First-principles data

r2SCAN run on hexagonal V4SnC2S [No. 187] finished: mean atoms-in-molecules (AIM) charge on V = 1.34 e, mean atoms-in-molecules (AIM) charge on Sn = -0.57 e, mean atoms-in-molecules (AIM) charge on C = -1.81 e, mean atoms-in-molecules (AIM) charge on S = -1.16 e